Computed values

At the GAM level, an Au-for-Cu substitution in CuFeCoGe2 in #13 (1 of 6 replaced) (remark: doubtful: it includes the strain energy of another functional's geometry) shows a substitution energy E_sub of 0.7 eV.
At the DFT-r2SCAN level, an Ag-for-Sn substitution in chalcopyrite CdSnAs2 (1 of 8 replaced) shows a substitution energy E_sub of 2.2 eV.
At the DFT-HSE06 level, Sn substituting for V in V4AlSe8 in F-43m (1 in 8) (remark: doubtful: it includes the strain energy of another functional's geometry) shows a substitution energy E_sub of 0.0 eV.
According to DFT (LDA), Mo substituting for Te in InSiTe3 in P-31m (1 in 18) (remark: doubtful: it includes the strain energy of another functional's geometry) has a substitution energy E_sub of 3.3 eV.
At the DFT-r2SCAN level, an Ag-for-Ta substitution in TaSi2 in #153 (1 of 9 replaced) shows a substitution energy E_sub of 4.2 eV.
According to DFT-r2SCAN, a Ga-for-Sn substitution (site 4 of 6) in Pd6NiAu2Sn6 in #156 (1 of 18 replaced) (remark: doubtful) has a substitution energy E_sub of -0.4 eV.
According to DFT-r2SCAN, a Zn-for-Si substitution in A15 W3Si (1 of 8 replaced) has a substitution energy E_sub of 0.6 eV.
According to MACE-MPA-0 (machine-learned potential), a S-for-Se substitution (site 1 of 2) in ScSe in #194 (1 of 16 replaced) has a substitution energy E_sub of -0.7 eV.
At the rVV10 level, a Bi-for-Sb substitution in tetradymite-type Sb2SeTe2 in #166 (1 of 14 replaced) shows a substitution energy E_sub of -0.3 eV.
According to SevenNet-l3i5 (machine-learned potential), an O-for-F substitution (6-fold site) in Rb2PdF5 in #123 (1 of 20 replaced) has a substitution energy E_sub of 1.9 eV.
At the DFT-PBEsol level, Mg substituting for Zn in ZnV2O6 in C2 (1 in 4) (remark: doubtful: this method may have relaxed the cell to another structure than the given one) shows a substitution energy E_sub of -2.9 eV.
According to DFT-HSE06, Cd substituting for Tl (site 1 of 2) in FrTl3I4 in Cmmm (1 in 12) has a substitution energy E_sub of 1.4 eV.
At the DFT-HSE06 level, Cu substituting for Ru in Mo3Ru in Pm-3n (1 in 8) (remark: doubtful: it includes the strain energy of another functional's geometry) shows a substitution energy E_sub of 0.7 eV.
At the DFT-PBEsol level, an Ag-for-Hg substitution in TlHgAsS3 in #64 (1 of 4 replaced) shows a substitution energy E_sub of 0.6 eV.
According to SevenNet-0 (machine-learned potential), an Y-for-Hf substitution (site 2 of 2) in Hf2Pt3Ni3 in #194 (1 of 12 replaced) has a substitution energy E_sub of 0.5 eV.
According to DFT (LDA), an I-for-Te substitution (site 1 of 6) in ordered Sn0.375Ge0.625Se0.25Te0.75 in #8 (1 of 18 replaced) has a substitution energy E_sub of 0.0 eV.
At the DFT-PBEsol level, a W-for-Zr substitution in ordered Hf1.5Zr0.5N in #164 (1 of 6 replaced) shows a substitution energy E_sub of 1.5 eV.
According to MACE-MPA-0 (machine-learned potential), Ta substituting for Hf in HfTiNi2Ge4 in P4mm (1 in 4) has a substitution energy E_sub of 1.0 eV.
At the DFT-PBEsol level, an In-for-Ga substitution (site 2 of 2) in beta-Ga2Se3 in #9 (1 of 12 replaced) shows a substitution energy E_sub of 0.2 eV.
At the MACE-MPA-0 (machine-learned potential) level, a S-for-Se substitution in MgAl2Se4 in #111 (1 of 16 replaced) shows a substitution energy E_sub of -0.3 eV.
At the MACE-MPA-0 (machine-learned potential) level, a Ta-for-Li substitution (site 2 of 2) in Föppl-structure LiO (1 of 16 replaced) shows a substitution energy E_sub of -7.4 eV.
According to r2SCAN-L, Pb substituting for Al (site 2 of 3) in In3Al3P5Sb in P3m1 (1 in 12) (remark: doubtful: it includes the strain energy of another functional's geometry) has a substitution energy E_sub of 1.6 eV.
At the DFT-PBEsol level, a Ge-for-O substitution (next to 1 Zr) in Ruddlesden-Popper Ba2ZrO4 in #139 (1 of 20 replaced) shows a substitution energy E_sub of 8.0 eV.
At the MACE-MPA-0 (machine-learned potential) level, a N-for-O substitution (next to 3 Mg and 1 Ti) in inverse spinel Mg2TiO4 in #74 (1 of 16 replaced) shows a substitution energy E_sub of 5.0 eV.
At the DFT-PBEsol level, a Br-for-S substitution in tolovkite (IrSbS) (1 of 8 replaced) shows a substitution energy E_sub of 2.0 eV.
According to r2SCAN+SOC, a Mo-for-Y substitution in tetragonal YC2 in #139 (1 of 16 replaced) has a substitution energy E_sub of 4.1 eV.
According to MACE-MPA-0 (machine-learned potential), a Pb-for-Ga substitution (8-fold site) in La2YPt4Ga3 in #21 (1 of 9 replaced) (remark: doubtful) has a substitution energy E_sub of 0.3 eV.
At the HSE06+D3(BJ) level, a Cd-for-As substitution (site 2 of 2) in orpiment (As2S3) (1 of 16 replaced) (remark: doubtful: it includes the strain energy of another functional's geometry) shows a substitution energy E_sub of 0.7 eV.
At the rev-vdW-DF2 level, an I-for-Se substitution (site 3 of 4) in W3VSe8 in #187 (1 of 24 replaced) shows a substitution energy E_sub of 1.3 eV.
At the DFT (LDA) level, Ag substituting for Tl in Li5Tl2 in R-3m (1 in 8) (remark: doubtful: it includes the strain energy of another functional's geometry) shows a substitution energy E_sub of 0.6 eV.
At the DFT-PBEsol level, a Cl-for-O substitution (site 3 of 4) in ordered Mg0.5Zn0.5O in #65 (1 of 12 replaced) shows a substitution energy E_sub of 4.7 eV.
At the DFT-r2SCAN level, a W-for-Nb substitution in NbNi5 in #216 (1 of 4 replaced) shows a substitution energy E_sub of 1.2 eV.